Formula & Space group & System & Method & Remark & Result \\
\hline
Pd$_3$Bi$_2$S$_2$ & I2$_1$3, cubic & - & r2SCAN & - & formation energy -0.39 eV/atom \\
La$_{16}$RePd$_{15}$Sb$_{32}$ & I$\bar{4}$2m, tetragonal & - & r2SCAN+rVV10 & - & magnetic moment 0.00 μB/atom \\
Ni$_3$Ru$_2$ & Cmcm, orthorhombic & - & r2SCAN & the magnetic order is undecided & magnetic moment 0.51 μB/atom \\
La$_2$SnTe & I4$_1$/amd, tetragonal & - & r2SCAN+rVV10 & - & shear modulus 30 GPa; Young's modulus 76 GPa \\
Mg$_2$TaN$_3$ & Cmc2$_1$, orthorhombic & - & r2SCAN & - & density 5.70 g/cm³; cohesive energy 5.56 eV/atom \\
Bi$_2$O$_2$Te & I4/mmm, tetragonal & interstitial P atom & the study of a defect (r2SCAN, against HSE06's band edges) & - & defect's formation energy in mid-gap, under the growth that favours it 7.00 eV; interstitial's formation energy in mid-gap, from its element 2.63 eV \\
ScRhO$_3$ & P2$_1$/c, monoclinic & (011) slab & r2SCAN & may be polar & surface energy 1.88 J/m2 \\
NiGeO$_3$ & R$\bar{3}$, rhombohedral & neutral O vacancy defect & r2SCAN & - & change of the net moment by a vacancy 0.00 μB \\